- beta-Si3N4, Hf replacing Si, charge 0, atom: N with 2 Si at 1.69 Å and 1 Hf at 1.99 Å, 2.0 Å from the defect: r2SCAN meta-GGA ground-state q_Bader(N) -2.12 e, change in N Bader charge relative to the perfect crystal 0.19 e